DFT results

With SevenNet-0 (machine-learned potential), we obtain for PtPdCaGe2 in I-4m2, no. 119 (remark: without LO-TO splitting) a highest zone-center phonon of 207 cm⁻¹. With r2SCAN, we obtain for WAs in Cmcm, no. 63 a formation energy of 0.2 eV per atom. Calculations on RuPtNi2 in P4/mmm with LDA (remark: doubtful: it includes the strain energy of another functional's geometry) yield a formation energy of 0.0 eV per atom. Calculations on S(Cl) in double perovskite BiNaCs2Cl6 (sublattice concentration 1/18) with HISS (remark: doubtful: the cell's symmetry or starting geometry may have kept it from a lower structure) yield a computed gap between filled and empty levels of 0.000 eV. Calculations on B(i)^0 in Fe3MnN4 in I-42m, no. 121 (periodic cell with 32 atoms) with PBEsol yield a density of states within about 0.4 eV of the Fermi level of 0.661 states/eV per atom. Calculations on V(O)^0 (site 1 of 6) in WZn2CuO6 in P1, no. 1 (periodic cell with 30 atoms) with HSE06 yield a net spin moment of the cell of 1 μB and a largest spin moment on one atom of 0.750 μB. Calculations on a (110)-oriented surface of Zn2NiCo in Fm-3m, no. 225 (film 8.0 angstroms in thickness) with r2SCAN yield a computed band gap of 0.0 eV. With r2SCAN, we obtain for NbW4Si10 in I4/mmm a lattice constant a of 3.221 Å and a lattice constant c of 39.45 Å. Calculations on Pt(Ag) in Al4Cu3AgLa2 in P-4m2, no. 115 (sublattice concentration 1/4) with OFR2 (remark: doubtful: it includes the strain energy of another functional's geometry) yield a substitution energy of -1.9 eV. Calculations on Ge(In) (site 1 of 3) in In6Ir in P4/mmm, no. 123 (sublattice concentration 1/24) with r2SCAN (remark: doubtful) yield a substitution energy of 0.3 eV. Calculations on ScY3La2Te6 in C2/m, no. 12 with HSE06 yield a density of states within about 0.4 eV of the Fermi level of 0.538 states/eV per atom. Calculations on IrPtGe2 in P21/m with PBEsol yield a volume of 16 Å³ per atom. Calculations on P(In) in monoclinic In2Ge2O7 (sublattice concentration 1/6) with r2SCAN yield a substitution energy of 2.9 eV. With optB86b-vdW, we obtain for Sn(As) in AsP3 in Cm, no. 8 (sublattice concentration 1/12) a computed gap between filled and empty levels of 0.000 eV. Calculations on a neutral Cs vacancy in CsKCdSn in Amm2 (32-atom cell) with r2SCAN+D3(BJ)-ATM (remark: doubtful: the moment doesn't fit the electron count, so bands are partly filled on this k-mesh) yield a computed widest gap near the Fermi level of 0.212 eV and a computed gap between filled and empty levels of 0.000 eV. With r2SCAN, we obtain for a (100)-oriented surface of AlInTe3 in P21/c, no. 14 (film 12.4 angstroms in thickness) a computed smallest direct gap of 1.247 eV. With PBEsol, we obtain for the (0001) surface of TiAu3Zn3 in R-3 (12.0 Å film) a surface energy of 1.4 J/m². Calculations on Sn2Ir2Ba in I4/mmm, no. 139 with PET-MAD-S 1.6 (machine-learned potential) yield a shear modulus (Hill average) of 40.30 GPa, a Young's modulus (Hill average) of 102.4 GPa, an elastic constant C11 of 138.8 GPa, an elastic constant C12 of 50.27 GPa, an elastic constant C13 of 55.08 GPa and an elastic constant C33 of 86.43 GPa. Calculations on Pd8MnV2 in C2/m, no. 12 with r2SCAN yield a shortest distance between two atoms of 2.635 Å. With HISS, we obtain for Ga substituting for In in Ag2InSe2S in Cc (1 in 6) a density of states within about 0.4 eV of the Fermi level of 0.447 states/eV per atom. With r2SCAN, we obtain for Lu substituting for Gd in GdVO4 in I41/amd (1 in 6) a net spin moment of the cell of 35 μB and a largest spin moment on one atom of 6.751 μB. Calculations on ordered In0.4Al0.2Ga0.4As0.8Sb0.2 in Cm, no. 8 with HSE06 yield a computed band gap of 0.9 eV. Calculations on Ti6C5O in C2/m with r2SCAN yield a lattice constant a of 5.291 Å, a lattice constant b of 9.159 Å, a lattice constant c of 5.287 Å, a density of 4.997 g/cm³, a mean distance to the nearest neighbour of 2.124 Å and a β of the conventional cell of 109.6 °. Calculations on a (110)-oriented surface of Ni4PdFe in C2/m, no. 12 (film 12.8 angstroms in thickness) with HSEsol yield a computed band gap of 0.0 eV. With HISS, we obtain for the (001) surface of Ca3TaN3 in Cmcm (5.1 Å film) a computed smallest direct gap of 1.725 eV. With PBEsol, we obtain for a (10-11)-oriented surface of Ag2Pt3 in P-3m1, no. 164 (film 9.4 angstroms in thickness) a work function of 5.1 eV. Calculations on a (001)-oriented surface of B19 IrW (film 9.6 angstroms in thickness) with LDA yield a density of states within about 0.2 eV of the Fermi level of 0.861 states/eV per atom. Calculations on B(Pd)^0 in PdRh2MgB in P4/mmm, no. 123 (30-atom cell, μ_i = μ_i(pure element)) with HSE06 (remark: doubtful: it includes the strain energy of another functional's geometry) yield a formation energy of 0.7 eV. Calculations on a (001)-oriented surface of ordered CaSe0.8Te0.2 in I4/m, no. 87 (film 9.0 angstroms in thickness) with PBEsol+D3 yield an electron affinity of 2.3 eV. Calculations on Al(Fe) in PtFe2Mn in I4/mmm, no. 139 (sublattice concentration 1/18) with PBEsol (remark: not the ground state) yield a lattice constant a of 3.595 Å, a lattice constant c of 7.913 Å, a mean distance from the doped site to its 12 nearest neighbours of 2.642 Å and a change in volume per atom of 0.196 %. With r2SCAN, we obtain for Zn5HgS3Se3 in Pmm2, no. 25 a lattice constant a of 3.949 Å, a lattice constant b of 3.964 Å and a lattice constant c of 16.94 Å. Calculations on a slab cut parallel to the (010) plane of SnNi2Sb (thickness ≈ 10 Å, indices referred to the ordered cell, In substituted for the outermost Sn) with HISS yield a work function of 4.4 eV.